1. wurtzite SiGe (P63mc), +4.5% biaxial strain in the (0001) plane: SCAN (remark: doubtful: so small a gap may close between the k-points) calculated electronic band gap 0.0 eV; vs measured: Si0.5Ge0.5 (alloy, amorphous): optical gap 1.45 eV (film, hydrogenated a-Si,Ge:H, about 50 at.% Ge, glow discharge, Tauc plot)
2. CaZn2As2 (P-3m1, no. 164): B3LYP calculated electronic band gap 1.5 eV
3. Pb2ZnO3 (C2/m, no. 12): PBEsol+D3(BJ) calculated electronic band gap 1.8 eV
4. IrCo2 (P-3m1, no. 164), P = 5 GPa: DFT (PBE) (remark: not the ground state) calculated electronic band gap 0.0 eV
5. Ti2TaVSi4 (Pmmm, no. 47), +2.4% axial strain in the [100] direction: DFT (PBE) calculated electronic band gap 0.0 eV
6. GeSi15 (Amm2), +1.5% biaxial strain in the (010) plane, other dimensions held: PBE0@PBE calculated electronic band gap 1.8 eV
7. KBr (Pm-3m, no. 221), P = 2 GPa: rSCAN calculated electronic band gap 5.0 eV; vs measured: KBr (Fm-3m) at ambient pressure: band gap 7.6 eV
8. RuFe3Si4 (R3, no. 146), biaxially strained by -0.5% in the (0001) plane: GW (G₀W₀@PBE) (remark: doubtful: the gap is so narrow that the bands may be crossed or inverted) calculated electronic band gap 0.1 eV